Calculated properties

Crystal	Space group	Functional	Volume [A^3/atom]
Ti₂SiN	P6₃/mmc	r2SCAN+SOC	12.2